TaNiAl$_{2}$ (P4/mmm, tetragonal), (110) facet, slab thickness = 8.0 Å
functional: vdW-DF-C09
N(E) within ~0.2 eV of E$_{F}$: 0.500 states/eV per atom

Cr$_{8}$Ru$_{5}$ (R$\bar{3}$m, rhombohedral), (10$\bar{1}$1) facet, slab thickness = 3.9 Å
functional: hybrid DFT (HSE06)
N(E) within ~0.2 eV of E$_{F}$: 0.453 states/eV per atom